Within RPBE//rev-vdW-DF2, the reaction Ti(N(CH3)2)2Cl2* → Ti(N(CH3)2)Cl2* + N(CH3)2* on Al-terminated γ-TiAl(110) precovered with 3.7 CH3CH(CH2)CH3 per nm² (1.37 nm² cell) (remark: the surface itself rearranges; the layer rearranges into a higher form than its reference, and a lower one may exist; may include a further rebuilding of the surface; it binds differently on the clean surface) is found to have a ΔΔE_TS (covered − clean, each vs. gas phase) of 4.90 eV.
CH3CCH2N(CH3)CH3 surface species on a NiAl(100) slab with aluminum termination was studied in optB88-vdW//rev-vdW-DF2 (remark: the same calculation in rev-vdW-DF2 missed its lab check), where its formation energy referenced to gas-phase CH4, NH3 and H2 equals 2.70 eV.
Within HSE06 ΔSCF on r2SCAN+rVV10 geometries, a surface O atom (bonded to 2 La, and to Zr of the adsorbate; 0.1 Å below the adsorbate-free surface's top heavy atom; one of 2 alike) beside the adsorbed product of the step O-H* + O-Zr(NMe2)3* → (O)2Zr(NMe2)2* + HNMe2 (earlier: Zr(NMe2)4 binds at O-H and loses NMe2 as HNMe2) on hydroxylated hexagonal La2O3(0001) (10.0 OH/nm²) (coverage 0.83 per nm²) (remark: its lab check passed, but had no case like this; one of several forms of this termination; the surface is metastable, as it has a lower form; the substrate's O line converged slowly; the product may have lower forms; a little less sure, as it converged slowly) is found to have an O 1s core-level shift with respect to the substrate line of 0.40 eV.
Within r2SCAN+rVV10 with HSE06 band edges, rhodium at the bismuth position in rhombohedral Bi2Te3 (remark: this method missed its lab check) is found to have an only stable charge state q of 0.00 e.
Within r2SCAN+rVV10, polar orthorhombic (Pca21) HfO2 with La on 6.25% of the cation sites and compensating vacancies on 1.56% of the O sites (clamped to the polar phase's (001) plane at -2% biaxial strain, in its own lowest orientation, one quasi-random Hf30La2O63 cell) is found to have an average QTAIM atomic charge of La of 2.13 e, an average QTAIM atomic charge of Hf of 2.72 e and an average QTAIM atomic charge of O of -1.36 e.
Within r2SCAN on r2SCAN+rVV10 geometries, an N atom (bonded to 2 C and Hf) of intact adsorbed HfCp(NMe2)3 on clean (0001) surface of β-Si3N4 (coverage 0.67 per nm²) (remark: the surface is metastable, as it has a lower form; partly dissociated, with a bond stretched by over 18%; at best metastable, as a reacted form is lower) is found to have a ground-state Bader charge of N of -1.26 e, a final-state Bader charge of N, including the core-hole charge of -1.19 e and a Bader electrons gained by the adsorbate upon core-hole creation (overestimates the charge transfer) of 0.26.
Within r2SCAN on HSE06 geometries, a boron antisite on the nitrogen site in BN [F-43m] (charge -1, spin 1/2, about C3v symmetry, nucleus: N with 4 B at 1.56 Å, 5.04 Å from the atom with the most spin, mean of 3 alike) (remark: in a test radical the isotropic part was over 25% off the all-electron value) is found to have an isotropic part of the nitrogen-14 hyperfine tensor of 1.09 MHz and a dipolar hyperfine coupling T of ¹⁴N (A∥ = A_iso + 2T) of 0.26 MHz.
Within r²SCAN, an In atom (bonded to 5 O; to 6 O without the defect; 2.55 Å from the defect) at an O vacancy (charge +2; the missing O was bonded to 2 In and 2 Zn; nearest metals Zn at 2.2 Å, In at 2.5 Å, In at 2.6 Å, Zn at 2.7 Å and Zn at 3.1 Å) in amorphous In-Zn-O with In:Zn = 1:2 (remark: such values missed their lab check, which had only other elements; a learned potential made the glass) is found to have a C_Q(¹¹⁵In) of -254 MHz and a quadrupole asymmetry parameter η of 0.85.
the reactant complex of the gas-phase insertion Al(CH3)2Cl + SiHCl → Al(SiHCl2)(CH3)2 (singlet) was studied in PBE0-D3(BJ)//ωB97X-D3(BJ) (remark: not checked against measurements), where its enthalpy change from the free reactants at 298 K equals -114.2 kJ mol⁻¹.
Within DD-RSH-CAM, rhodium at the zinc position in MgZn3Se4 [P-43m] (an ordered alloy) (remark: less sure for a partly filled d or f shell) is found to have a (0/+1) level relative to the valence band maximum of 0.38 eV, a (0/+1) level's depth below the conduction band minimum of 3.00 eV, a (−1/0) level relative to the valence band maximum of 2.49 eV and a (−1/0) level's depth below the conduction band minimum of 0.88 eV.
Within r²SCAN, an osmium substitutional in Nb [Im-3m] is found to have an Os Bader charge of -1.87 e, a magnetic moment on the Os atom of 0 μB, a trace of the relaxation volume tensor of -5.3 Å³ and a nearest Os–Nb separation of 2.80 angstrom.
Within HSE, calcium at the aluminum position in InAl7N8 [Cm] (an ordered alloy, on the 2a site with 4 N neighbours at a mean 1.91 Å, with the pure elements as reservoirs) (remark: not checked against measurements) is found to have an E_f(q = +1, E_F = E_VBM) of 4.02 eV.
a near-interfacial O vacancy in the Al2O3/InAs(001) heterostructure (In-terminated substrate) (0.4 Å into the amorphous Al2O3 from interface 1, the upper cation-terminated (001) face of InAs against Al2O3) was studied in HSE (remark: one site in one model; shallow levels aren't counted; includes a wider rearrangement of the stack; a lower structure may be missing), where its stable charge from the valence band maximum to the conduction band minimum of InAs equals 2 e.
Within HSE06 on r2SCAN geometries, an In atom (neighbours O at 2.08, 2.21, 2.25, 2.26 and 2.53 Å; nearest metal Zn at 2.81 Å; 1.16 Å from the defect) with the most spin in its sphere at an O vacancy with one H 2.8 Å away (charge 0; as H on metal; the missing O was bonded to 2 In, 1 Ga and 1 Zn; the metals nearest to the vacant site are In at 1.2 Å, Zn at 1.9 Å, Ga at 2.5 Å, In at 3.2 Å and Zn at 3.4 Å) in amorphous indium gallium zinc oxide with an atomic ratio of In:Ga:Zn = 1:3:6 (remark: a learned potential made the glass; it may ionize in a larger cell; this form is never the stable one in HSE06) is found to have a s-orbital spin population in the atom's PAW sphere of 0.164 electrons, a spin-up minus spin-down p occupancy of the atom's PAW sphere of 0.066 electrons and an on-site d spin population (PAW sphere) of 0.006 electrons.
Within r2SCAN+rVV10 on r2SCAN geometries, interstitially incorporated Mn in amorphous HfO2 (Fermi level at mid-gap) (remark: not checked against measurements; a learned potential made the glass) is found to have a preferred charge state of 2 e.
Within optB88-vdW//rev-vdW-DF2, Br loss from MoBr4* to give MoBr3* and Br* on the Si-terminated (112) facet of tetragonal-phase MoSi2 already carrying 7.3 H adatoms per nm² (1.24 nm² cell) (remark: the same calculation in rev-vdW-DF2 missed its lab check on clean surfaces' barriers; the surface itself rearranges; the layer rearranges into a higher form than its reference, and a lower one may exist) is found to have an activation energy (E_a) relative to the adsorbed reactant state of 0.06 eV, an apparent activation barrier, referenced to the gas-phase reactant of -1.68 eV and a ΔΔE_TS (covered − clean, each vs. gas phase) of 1.25 eV.